AgCoF5 [P-1] / r2SCAN+U / maximum local magnetic moment 3.06 μ_B / J_s 0.00 T / E(lowest non-FM order) − E(FM) -30 meV per magnetic atom